DFT results

PBEsol+DMFT predicts that zinc substituting for gallium in Fe2CoGaC (space group P2/m, no. 10) (1 in 6) has a largest persistent d-electron local moment in the paramagnet of 1.049 μB and an instantaneous d-shell moment (maximum over sites) of 1.977 μB.
HSE06 gives molybdenum substituting for vanadium in Bi4V2O11 (space group P-1, no. 2) (1 in 4) (remark: doubtful: the cell isn't fully relaxed) a calculated largest gap near EF of 1.713 eV, a calculated energy of the lowest unoccupied state relative to the highest occupied state of 1.713 eV, a net magnetic moment of the simulation cell (spin only) of 1 μB and a maximum site-projected spin moment of 0.478 μB.
PBEsol predicts that a neutral Bi vacancy in Ti3Bi (space group Pm-3n) (32-atom cell, Ti-rich) has a formation energy of 3.25 eV.
HSE06 gives neutral hydrogen in an interstitial position in TiNb2WAl12 (space group Cmm2, no. 35) (48-atom cell, from the pure elements) (remark: doubtful: it includes the strain energy of another functional's geometry) a formation energy of 0.56 eV.
optB88-vdW predicts that the (100) face of La4HfAs5 (space group I4, no. 79) (18.8 Å film) has an electron work function of 3.14 eV.
r2SCAN predicts that the (110) surface of Li2ZnSi (space group F-43m) (8.5 Å film) (remark: doubtful: it includes the strain energy of another functional's geometry) has an E_surf of 0.76 J m-2.
r2SCAN gives a neutral Ir vacancy in Ta2NbIr (space group P42/mmc) (32-atom cell) an average outward relaxation of the first-neighbor shell around the defect of 0.010 Å and a maximum host-atom displacement Δr_max of 0.018 Å.
r2SCAN+SOC gives the (10-10) face of dihafnium selenide (space group P6_3/mmc, no. 194) (11.8 Å film) a N(E) within ~0.2 eV of EF of 0.687 states/eV per atom.